Calculated properties

ordered SnS1.5Se0.5 (space group Cm), +0.75% biaxial strain in the (100) plane
functional: r2SCAN+D3(BJ)
atomic volume: 24.1 Å³ per atom